Q: What does r2SCAN+rVV10 give for the reaction Si-O + NH3 → Si-NH2 + H-O of one molecule with one Si-O bond in low-density non-crystalline SiO2 (one typical bond, r = 1.63 Å, θ(Si–O–Si) = 127°, nearest neighbors of attacked Si: 4 O, of leaving O: 2 Si) (remark: the glass is a bond-switching model; other bonds change too)?
A: The zero-point energy correction to the pre-reaction complex energy (relative to the free gas and the empty glass) is 0.14 eV.

Task: estimate the r²SCAN result for tungsten carbide (WC) (space group P-6m2, hexagonal) (isostructural with WC, tensile axis [0001], superposed isotropic pressure held at 8 GPa, remaining stresses relaxed, stress and strain with respect to the hydrostatically compressed crystal).
Answer: lowest phonon frequency at 10% tensile strain (small-supercell wavevectors, translational modes excluded, negative if imaginary) 3.24 THz and lowest phonon frequency at 12.5% tensile strain (small-supercell wavevectors, translational modes excluded, negative if imaginary) 3.06 THz

Q: What does rev-vdW-DF2//r2SCAN+rVV10 give for the etch step (*Ge)3GeH + CF3(g) → (*Ge)3Ge• + CHF3(g) (CF3• taking H) on Ge(111), with one H on each top Ge atom (1.25 nm² cell) (remark: r2SCAN+rVV10 missed its lab check on barriers; no saddle was found; semilocal DFT tends to lower or remove radicals' barriers; the barrier from the intact adsorbed state is unknown)?
A: The effective barrier (largest energy rise from an earlier to a later state along the pathway, including desorption) is 0.12 eV.

Q: What does r²SCAN give for the recoil ejection of Hf from the surface of reconstructed bare monoclinic HfO2(001), then sulfur-substituted (S for O, 11.4 per 100 Å²) (outward normal kick, Hf site with 2 Hf-O and 5 Hf-S bonds to the surface, 1.36 Å down from the uppermost atom, 1.06 nm² surface cell at 0 K) (remark: not checked against measurements)?
A: The E_removal (neutral Hf to infinite separation, unrelaxed) is 17.71 eV.

Task: estimate the r2SCAN+rVV10 result for single lead adatom on suspended monolayer PtS2 (1T polytype) without defects (remark: not checked against measurements).
Answer: penetration barrier through the sheet from the landing site 3.63 eV

Task: estimate the ωB97M-V/SMD//B3LYP-D4 with no outer waters result for [Cu(C5H7O2)2(H2O)2] dissolved in water (octahedral, doublet, ligand bound by 4 carbonyl O; ligand, in any protonation state: acetylacetonate).
Answer: Cu IAO atomic charge 1.38 e, mean intrinsic atomic orbital charge per acetylacetonate ligand -0.71 e, average intrinsic atomic orbital (IAO) charge per coordinated water molecule 0.03 e, IAO charge on the most positive H 0.415 e and Cu atomic spin density 0.73

Task: estimate the r2SCAN molecular dynamics result for the recoil ejection of H from the surface of hydrogen-terminated silicon (111) surface (one H per topmost atom) after uptake of 0.9 HCl per square nanometer (single trajectory, topmost H bonded to 1 surface Si atom and given 3.593 eV of kinetic energy along the outward normal, 1.15 nm² supercell, T = 0 K).
Answer: force on hydrogen directed back towards the surface at 2.18 fs 2.92 eV/Å, force on hydrogen directed back towards the surface at 5.1 fs 2.31 eV/Å, force on hydrogen directed back towards the surface at 9.62 fs 0.71 eV/Å and force on hydrogen directed back towards the surface at 15.06 fs 0.32 eV/Å

Q: What does HSE06 on r2SCAN geometries give for an O atom (bonded to 3 Ga and 1 Zn; 2.60 Å from the defect) at an O vacancy holding two H (charge +2; as one H on metal and a hydroxyl; the missing O was bonded to 1 In, 1 Ga and 1 Zn; nearest metals Ga at 2.0 Å, In at 2.2 Å, Zn at 2.2 Å, Ga at 3.2 Å and Ga at 3.8 Å) in amorphous In-Ga-Zn-O (In:Ga:Zn = 1:4:1) (remark: such values missed their lab check; a learned potential made the glass)?
A: The ¹⁷O QCC (C_Q) is -2.37 MHz.